Calculated properties

[PBE0-D3(BJ)/SMD//B3LYP-D4] aqueous-phase Si–N bond scission by F⁻/NH₄⁺ in the SiN_x model cluster SiH(OH)₂-NHSiH₃, 3 further explicit waters, etchant at 1 mol/L, its parts already together, associative path (remark: this method missed its lab check): complexation free energy at 25 °C (reactant complex minus separated reactants) = 10.8 kJ/mol, ΔG of TS1 for Si-F bond formation at 25 °C with respect to the separate reactants = 38.7 kJ/mol, ΔG of the first intermediate (adduct) vs. separated reactants at 25 °C = 29.1 kJ/mol, relative Gibbs energy of TS2 (hydrogen transfer, 25 °C, separated reactants as zero) = 50.2 kJ/mol, free energy of intermediate 2 (an adduct) with respect to the isolated reactants at 25 °C = 16.2 kJ/mol, G(TS3, Si-N breaking + H transfer) − G(separated reactants) at 25 °C = 16.1 kJ/mol
[LC-ωPBE-D3(BJ)/SMD//B3LYP-D4] the aqueous cleavage of the Si-O bond of SiH(GeH3)2-OH (a cluster model of SiGe) by acid hydrolysis with H3O⁺, 3 further explicit waters, etchant at 1 mol/L, associative path (remark: this method missed its lab check; probably too high, as the hydronium must stay beside the bond): complexation free energy at 25 °C (reactant complex minus separated reactants) = 28.2 kJ/mol, free energy of TS1 (Si–O formation with H transfer) relative to the isolated reactants at 25 °C = 54.5 kJ/mol, Gibbs free energy of the intermediate (adduct) relative to the separated reactants at 25 °C = 44.4 kJ/mol, ΔG‡ of the second TS (Si–O scission with H transfer, 25 °C) measured from the separated reactants = 54.4 kJ/mol
[LC-ωPBE-D3(BJ)/SMD//B3LYP-D4] aqueous-phase scission of the silicon–oxygen bond in SiF₃-OSiH₃ (a molecular model for SiO₂) by the OH⁻ ion, 4 further explicit waters, etchant at 1 mol/L, associative path (remark: this method missed its lab check): complexation free energy at 25 °C (reactant complex minus separated reactants) = 35.1 kJ/mol, ΔG of the first intermediate (adduct) vs. separated reactants at 25 °C = -79.0 kJ/mol, free energy of the second transition state (formation of the Si–O bond) relative to the isolated reactants at 25 °C = -44.2 kJ/mol, free energy of intermediate 2 (an adduct) with respect to the isolated reactants at 25 °C = -49.3 kJ/mol, relative Gibbs energy of intermediate 3 (adduct, 25 °C, separated reactants = 0) = -16.7 kJ/mol, G_rel of the 4th intermediate (adduct, 25 °C, separated reactants as reference) = -31.1 kJ/mol
[LC-ωPBE-D3(BJ)/SMD//B3LYP-D4] acid hydrolysis of the Si–N bond in the SiCN cluster model Si(OH)₃-N(CH₃)SiH₃ by aqueous H₃O⁺, 3 further explicit waters, etchant at 1 mol/L, associative path (remark: this method missed its lab check): complexation free energy at 25 °C (reactant complex minus separated reactants) = 17.7 kJ/mol, ΔG of TS1 for Si-O bond formation at 25 °C with respect to the separate reactants = 34.7 kJ/mol, Gibbs free energy of the intermediate (adduct) relative to the separated reactants at 25 °C = 19.7 kJ/mol, ΔG‡ of the second TS (Si–N scission with H transfer, 25 °C) measured from the separated reactants = 36.2 kJ/mol, ΔG of the product complex vs. separated reactants (25 °C) = -47.4 kJ/mol
[ωB97M-V/C-PCM//B3LYP-D4] the aqueous cleavage of the Si-H bond of Si(OSiH3)2(SiH3)-H (a cluster model of silicon's native oxide) by water (helped by NH3), 3 further explicit waters, etchant at 1 mol/L, associative path (remark: this method missed its lab check): complexation free energy at 25 °C (reactant complex minus separated reactants) = 43.3 kJ/mol, free energy of TS1 (Si–O formation with H transfer) relative to the isolated reactants at 25 °C = 51.4 kJ/mol, Gibbs free energy of the intermediate (adduct) relative to the separated reactants at 25 °C = 34.5 kJ/mol, ΔG(separated reactants → TS2) for Si–H bond cleavage with transfer of H at 25 °C = 69.7 kJ/mol, ΔG of the product complex vs. separated reactants (25 °C) = -72.3 kJ/mol
[ωB97M-V/C-PCM//B3LYP-D4] B(OH)₂-OSi(OH)₃ + HF reaction in water (B–O cleavage, borosilicate glass cluster model), 1 further explicit water, etchant at 1 mol/L, associative path (remark: this method missed its lab check): complexation free energy at 25 °C (reactant complex minus separated reactants) = 19.6 kJ/mol, free energy of TS1 (B–F formation with H transfer) relative to the isolated reactants at 25 °C = 59.7 kJ/mol, ΔG of the first intermediate (adduct) vs. separated reactants at 25 °C = 65.7 kJ/mol, relative Gibbs energy of TS2 (hydrogen transfer, 25 °C, separated reactants as zero) = 76.9 kJ/mol, free energy of intermediate 2 (an adduct) with respect to the isolated reactants at 25 °C = 17.5 kJ/mol, relative free energy of TS3 (2 H transfers, 25 °C, isolated reactants = 0) = 57.9 kJ/mol
[PBE0-D3(BJ)/SMD//B3LYP-D4] cleavage of the Ti–O bond by HCl in water for the TiF₃-OTi(OH)₃ cluster model of TiO₂, 3 further explicit waters, etchant at 1 mol/L, its parts already together, a path on which the metal first binds the new group (remark: this method missed its lab check; includes the metal's uptake of water; the metal may hold too few waters; forms with a further bridge, which can be much lower, were left out): complexation free energy at 25 °C (reactant complex minus separated reactants) = -35.5 kJ/mol, ΔG of TS1 for Ti-Cl bond formation at 25 °C with respect to the separate reactants = -9.2 kJ/mol, ΔG of the first intermediate (bond unbroken, new non-aqua ligand on the metal) vs. separated reactants at 25 °C = -37.5 kJ/mol, relative Gibbs energy of TS2 (hydrogen transfer, 25 °C, separated reactants as zero) = -2.0 kJ/mol, free energy of the third transition state (Ti-O bond breaking) with respect to the isolated reactants at 25 °C = 20.5 kJ/mol
[ωB97M-V/C-PCM//B3LYP-D4] the aqueous cleavage of the Si-O bond of Si(OSiH3)(OH)2-OSiH3 (a cluster model of SiO2) by OH⁻, no further explicit waters, etchant at 1 mol/L, associative path (remark: this method missed its lab check; with so few waters the separated reactants lie too high, so the etchant seems too reactive): complexation free energy at 25 °C (reactant complex minus separated reactants) = -72.9 kJ/mol, free energy of TS1 (Si–O formation with H transfer) relative to the isolated reactants at 25 °C = -23.1 kJ/mol, Gibbs free energy of the intermediate (adduct) relative to the separated reactants at 25 °C = -79.1 kJ/mol, Gibbs free energy of TS2 (Si–O bond cleavage) relative to the separated reactants at 25 °C = -53.1 kJ/mol, ΔG of the product complex vs. separated reactants (25 °C) = -68.7 kJ/mol
[LC-ωPBE-D3(BJ)/SMD//B3LYP-D4] the aqueous oxidation of the Si-Ge bond of Si(OH)3-Ge(SiH3)3 (a cluster model of SiGe) by H2O2, 3 further explicit waters, etchant at 1 mol/L, multistep oxidation (remark: this method missed its lab check): complexation free energy at 25 °C (reactant complex minus separated reactants) = 22.1 kJ/mol, Gibbs free energy of the intermediate (adduct) relative to the separated reactants at 25 °C = 79.2 kJ/mol, relative Gibbs energy of transition state 2 (separated reactants = 0), Ge–O formation with Si–Ge and O–O cleavage and 2 H transfers, 25 °C = 105.0 kJ/mol, ΔG of the product complex vs. separated reactants (25 °C) = -425.7 kJ/mol
[ωB97M-V/C-PCM//B3LYP-D4] the aqueous cleavage of the In-As bond of In(OH)2(H2O)-AsH2 (a cluster model of InAs) by HF, 2 further explicit waters, etchant at 1 mol/L, a path on which the metal first binds the new group (remark: this method missed its lab check; includes the metal's uptake of water; the metal may hold too few waters): complexation free energy at 25 °C (reactant complex minus separated reactants) = -16.1 kJ/mol, ΔG of TS1 for In-F bond formation at 25 °C with respect to the separate reactants = -1.8 kJ/mol, ΔG of the first intermediate (bond unbroken, new non-aqua ligand on the metal) vs. separated reactants at 25 °C = -38.8 kJ/mol, ΔG(TS2, 2 H transfers) vs. separated reactants at 25 °C = 80.6 kJ/mol, ΔG(separated reactants → Int2) at 25 °C, with the bond still intact and a new ligand other than water on the metal = 19.7 kJ/mol, free energy of the third transition state (In-As bond breaking) with respect to the isolated reactants at 25 °C = 17.6 kJ/mol
[LC-ωPBE-D3(BJ)/SMD//B3LYP-D4] the aqueous cleavage of the Sn-O bond of Sn(OH)2F-OSn(OH)3 (a cluster model of SnO2) by HF with H3O⁺, 3 further explicit waters, etchant at 1 mol/L, its parts already together, a path on which the metal first binds the new group (remark: this method missed its lab check; includes the metal's uptake of water; the metal may hold too few waters; forms with a further bridge, which can be much lower, were left out): complexation free energy at 25 °C (reactant complex minus separated reactants) = -130.8 kJ/mol
[DLPNO-CCSD(T)/CBS//B3LYP-D4 plus ωB97M-V/SMD solvation] aqueous oxidation of the Si-P bond of SiH2(OH)-PH2 (a cluster model of phosphorus-doped silicon) by H2O2 with NH3, 3 further explicit waters, etchant at 1 mol/L, its parts already together, multistep oxidation (remark: this method missed its lab check): complexation free energy at 25 °C (reactant complex minus separated reactants) = 20.8 kJ/mol, ΔG of TS1 for Si-O bond formation at 25 °C with respect to the separate reactants = 55.8 kJ/mol, Gibbs free energy of the intermediate (adduct) relative to the separated reactants at 25 °C = 29.1 kJ/mol, ΔG(TS2) vs. separated reactants (P–O forming, Si–P and O–O breaking, H transfer, 25 °C) = 46.9 kJ/mol, ΔG of the product complex vs. separated reactants (25 °C) = -372.3 kJ/mol
[ωB97M-V/SMD//B3LYP-D4] the aqueous cleavage of the Si-Cl bond of Si(SiH3)3-Cl (a cluster model of silicon after a halogen's etch) by OH⁻, 4 further explicit waters, etchant at 1 mol/L, associative path (remark: this method missed its lab check): complexation free energy at 25 °C (reactant complex minus separated reactants) = 26.0 kJ/mol, Gibbs free energy of the intermediate (adduct) relative to the separated reactants at 25 °C = 12.2 kJ/mol, ΔG of the product complex vs. separated reactants (25 °C) = -79.0 kJ/mol
[PBE0-D3(BJ)/SMD//B3LYP-D4] the aqueous oxidation of the Si-Ge bond of Si(OH)2-Ge on an edge of a ten-atom cage cut from silicon and capped with H, as on a (100) face, with Si elsewhere (a cluster model of SiGe) by H2O2, 3 further explicit waters, etchant at 1 mol/L, multistep oxidation (remark: this method missed its lab check): complexation free energy at 25 °C (reactant complex minus separated reactants) = 9.2 kJ/mol, ΔG of the first intermediate (adduct) vs. separated reactants at 25 °C = 56.7 kJ/mol, ΔG(TS2, 2 H transfers) vs. separated reactants at 25 °C = 68.0 kJ/mol, free energy of intermediate 2 (an adduct) with respect to the isolated reactants at 25 °C = 52.0 kJ/mol, Gibbs energy of the third transition state relative to the separated reactants (Ge-O forms, Si-Ge breaks, O-O breaks and 3 H transfers, 25 °C) = 67.5 kJ/mol, ΔG of the product complex vs. separated reactants (25 °C) = -417.0 kJ/mol
[LC-ωPBE-D3(BJ)/SMD//B3LYP-D4] the aqueous cleavage of the Si-O bond of Si(OH)3-OSi(NH2)3 (a cluster model of silicon oxynitride) by HF, 3 further explicit waters, etchant at 1 mol/L, associative path (remark: this method missed its lab check): complexation free energy at 25 °C (reactant complex minus separated reactants) = -18.4 kJ/mol, ΔG of TS1 for Si-F bond formation at 25 °C with respect to the separate reactants = 20.3 kJ/mol, Gibbs free energy of the intermediate (adduct) relative to the separated reactants at 25 °C = -4.6 kJ/mol, Gibbs free energy of TS2 (Si–O bond cleavage) relative to the separated reactants at 25 °C = 31.6 kJ/mol, ΔG of the product complex vs. separated reactants (25 °C) = 3.9 kJ/mol
[r2SCAN-D4/SMD//B3LYP-D4] the aqueous cleavage of the W-O bond of WO2(OH)-OWO2OH (a cluster model of WO3) by acid hydrolysis with H3O⁺, no further explicit waters, etchant at 1 mol/L, hydrolysis (remark: this method missed its lab check; includes the metal's uptake of water; the metal may hold too few waters; with so few waters the separated reactants lie too high, so the etchant seems too reactive; forms with a further bridge, which can be much lower, were left out): complexation free energy at 25 °C (reactant complex minus separated reactants) = -16.6 kJ/mol, ΔG of the product complex vs. separated reactants (25 °C) = 19.9 kJ/mol